Calculated properties

DFT (PBE) gives ScGaZnO$_{4}$ in R3m (remark: doubtful) a hole effective mass (harmonic mean over directions) of 1.250 mₑ.
PET-OMat-S (machine-learned potential) predicts that Hf$_{3}$Mo$_{3}$CN$_{5}$ in P3m1 has a cell volume per atom of 11.0 Å^3/atom.
DFT (PBE) predicts that cubic SrTiO3 in Pm-3m has a Poisson's ratio ν$_{H}$ in the Hill approximation of 0.235, a longitudinal wave velocity of the polycrystalline aggregate of 7.941 km s⁻¹, a shear sound speed (polycrystalline) of 4.673 km s⁻¹ and a Debye temperature derived from elastic moduli of 669.0 K. Experiment gives it a Poisson's ratio of 0.226 (perovskite, 298 K, Hill average of single-crystal elastic constants, ultrasonic pulse), a longitudinal speed of sound of 8.029 km/s (perovskite, 298 K, Hill average of single-crystal elastic constants, ultrasonic pulse), a transverse speed of sound of 4.78 km/s (perovskite structure, polycrystal) and a Debye temperature of 433 K (oxygen-deficient, n-type).
PBE+U predicts that EuRh$_{8}$CoSi$_{2}$ in I4$_{1}$/amd has a max. atomic spin moment m$_{s}$ of 6.640 μ_B.
DFT (PBE) gives Al in Fm$\bar{3}$m a C$_{44}$ of 35.64 GPa. As measured, it has a C44 of 28 GPa (fcc, single crystal, 298 K).
DFT (PBEsol) gives InGaAl4As6 in C222, no. 21 (-1.2% biaxial strain parallel to (001)) a theoretical minimum vertical band gap of 1.165 eV.
SevenNet-l3i5 (machine-learned potential) predicts that Ba2TiCrO6 in P4/mmm has a lowest ω$_{opt}$(Γ) (< 0 if imaginary) of -194.1 cm-1.
SevenNet-0 (machine-learned potential) gives AlV3O6 in R3 a cell volume per atom of 10.3 Å^3/atom.